Calculated properties

amorphous SiO2 with 4.1 OH per nm², etch step (*O)2SiF2 + HCl(g) + NH3(g) → (*O)SiClF2 + *OH + NH3(g) (HCl breaking the Si-O back bond, with NH3 as the proton's relay; once the site has reacted with 1 HF), at the Si that starts bonded to F at 1.57, F at 1.58, O at 1.60 and O at 1.61 Å, whose 1.61 Å bond breaks, 1.45 nm² cell; r2SCAN+rVV10 (remark: this method missed its lab check on barriers; a higher saddle may lie on the way; a proton is already shared or passed in the adsorbed state; one patch of a glass that a learned potential made; one site of one small amorphous model; the saddle covers only a later part of the step; the surface is metastable, as it has a lower form); ΔE‡ relative to the adsorbed reactants: 1.37 eV; overall activation energy (maximum energy rise from any state to any later state, desorption included): 1.97 eV